At the derived from AMSET without the carriers' screening of phonons (r2SCAN's bands fitted to HSE06's, with spin-orbit coupling), and from the phonons' Boltzmann equation (r2SCAN+rVV10) level, 2H-SnS2 (P-3m1) shows a peak figure of merit with electrons at 900 K for the lattice scaled from 300 K of 0.397. At the derived from AMSET without the carriers' screening of phonons (r2SCAN's bands fitted to HSE06's, with spin-orbit coupling), and from the phonons' Boltzmann equation (r2SCAN) level, triclinic Bi$_{3}$W$_{2}$SbO$_{12}$ (P1) shows a peak figure of merit with electrons at 900 K for the lattice scaled from 300 K of 0.231. At the derived from AMSET without the carriers' screening of phonons (r2SCAN's bands fitted to HSE06's, with spin-orbit coupling), and from the phonons' Boltzmann equation (r2SCAN+rVV10) level, tetragonal Rb$_{2}$HgSnSe$_{4}$ (I$\bar{4}$2m) shows a peak figure of merit with electrons at 900 K for the lattice scaled from 300 K of 1.43. According to derived from AMSET without the carriers' screening of phonons (r2SCAN's bands fitted to HSE06's, with spin-orbit coupling), and from the phonons' Boltzmann equation (r2SCAN+rVV10), Cd2TeS (R3m) has a peak figure of merit with electrons at 900 K for the lattice scaled from 300 K of 0.408. At the derived from AMSET without the carriers' screening of phonons (r2SCAN's bands fitted to HSE06's, with spin-orbit coupling), and from the phonons' Boltzmann equation (r2SCAN) level, MgSnP2 (I-42d) shows a peak figure of merit with electrons at 900 K for the lattice scaled from 300 K of 0.369. At the derived from AMSET without the carriers' screening of phonons (r2SCAN's bands fitted to HSE06's, with spin-orbit coupling), and from the phonons' Boltzmann equation (r2SCAN) level, monoclinic BaGa$_{4}$O$_{7}$ (C2/c) shows a peak figure of merit with electrons at 900 K for the lattice scaled from 300 K of 0.101. At the derived from AMSET without the carriers' screening of phonons (r2SCAN's bands fitted to HSE06's, with spin-orbit coupling), and from the phonons' Boltzmann equation (r2SCAN+rVV10) level, Mg3In2Se6 (R3) shows a peak figure of merit with electrons at 900 K for the lattice scaled from 300 K of 0.262. According to derived from AMSET without the carriers' screening of phonons (r2SCAN's bands fitted to HSE06's, with spin-orbit coupling), and from the phonons' Boltzmann equation (r2SCAN+rVV10), monoclinic Mg$_{2}$HgZn$_{2}$Se$_{5}$ (C2) (temperature: 900, bands: hse06, carriers: electrons, doping: 19) has a peak figure of merit with electrons at 900 K for the lattice scaled from 300 K of 0.406. At the derived from AMSET without the carriers' screening of phonons (r2SCAN's bands fitted to HSE06's, with spin-orbit coupling), and from the phonons' Boltzmann equation (r2SCAN+rVV10) level, tetragonal BeGeAs$_{2}$ (I$\bar{4}$2d) shows a peak figure of merit with electrons at 900 K for the lattice scaled from 300 K of 0.282. At the derived from AMSET without the carriers' screening of phonons (r2SCAN's bands fitted to HSE06's, with spin-orbit coupling), and from the phonons' Boltzmann equation (r2SCAN+rVV10) level, BaYAgTe3 (Cmcm) shows a peak figure of merit with electrons at 900 K for the lattice scaled from 300 K of 0.7. According to derived from AMSET without the carriers' screening of phonons (r2SCAN's bands fitted to HSE06's, with spin-orbit coupling), and from the phonons' Boltzmann equation (r2SCAN), rhombohedral Y$_{6}$WO$_{12}$ (R$\bar{3}$) has a peak figure of merit with electrons at 900 K for the lattice scaled from 300 K of 0.0102. At the derived from AMSET without the carriers' screening of phonons (r2SCAN's bands fitted to HSE06's, with spin-orbit coupling), and from the phonons' Boltzmann equation (r2SCAN+rVV10) level, trigonal Mg$_{4}$CdSe$_{5}$ (P3m1) shows a peak figure of merit with electrons at 900 K for the lattice scaled from 300 K of 0.086. According to derived from AMSET without the carriers' screening of phonons (r2SCAN's bands fitted to HSE06's, with spin-orbit coupling), and from the phonons' Boltzmann equation (r2SCAN), tetragonal lanthanum orthovanadate has a peak figure of merit with electrons at 900 K for the lattice scaled from 300 K of 0.067. At the derived from AMSET without the carriers' screening of phonons (r2SCAN's bands fitted to HSE06's, with spin-orbit coupling), and from the phonons' Boltzmann equation (r2SCAN) level, α-strontium metagermanate shows a peak figure of merit with electrons at 900 K for the lattice scaled from 300 K of 0.1517. According to derived from AMSET without the carriers' screening of phonons (r2SCAN's bands fitted to HSE06's, with spin-orbit coupling), and from the phonons' Boltzmann equation (r2SCAN+U), tetragonal CaCu$_{2}$O$_{4}$ (I4$_{1}$/a) has a peak figure of merit with electrons at 900 K for the lattice scaled from 300 K of 0.117. At the derived from AMSET without the carriers' screening of phonons (r2SCAN's bands fitted to HSE06's, with spin-orbit coupling), and from the phonons' Boltzmann equation (r2SCAN+U) level, triclinic Cu$_{2}$Cd$_{3}$(PO$_{4}$)$_{4}$ (P1) shows a peak figure of merit with electrons at 900 K for the lattice scaled from 300 K of 0.0226.